[SevenNet-0 (machine-learned potential)] HfZrAl₆ in Cmcm: shear modulus (Hill average) = 28.83 GPa, Young's modulus (Hill average) = 79.03 GPa, highest zone-centre vibration of the computed cell = 312.8 cm⁻¹, energy of mixing from ZrAl3 and HfAl3 in the Fmmm structure = 0.117 meV/atom, Poisson's ratio (Hill average) = 0.371, longitudinal speed of sound in a polycrystal = 5.208 km/s
[PET-MAD-S 1.6 (machine-learned potential)] In₂Ga₄AlAuSb₈ in Cm: shear modulus (Hill average) = 21.25 GPa, Young's modulus (Hill average) = 55.80 GPa, highest zone-centre vibration of the computed cell = 312.9 cm⁻¹, energy of mixing from InGa2AlSb4 and InGa2AuSb4 in the Pm structure = 1.911 meV/atom, Poisson's ratio (Hill average) = 0.313, longitudinal speed of sound in a polycrystal = 3.667 km/s